| compound | symmetry | theory | lowest optical phonon frequency at Γ (imaginary shown as negative) [cm^-1] |
|---|---|---|---|
| BaWPO6 | P312, trigonal | DFT-PBEsol | 86.51 |
| La2Ni3MnGe4 | P-4m2, tetragonal | DFT-PBEsol | 76.91 |